According to DD-r²SCAN, a hydrogen–tantalum defect pair (H_i–Ta_Hf) in monoclinic HfO2 (in its lowest form at each charge) (remark: not checked against measurements) has a lowest eigenvalue of the elastic dipole tensor in charge state 0 (positive for lattice expansion) of -4.8 eV, a second-largest principal component of the elastic dipole tensor for charge state 0 (positive if the defect expands the lattice) of -1.7 eV and a maximum eigenvalue of the elastic dipole tensor Pij for q = 0 (positive = expansive) of 0.1 eV.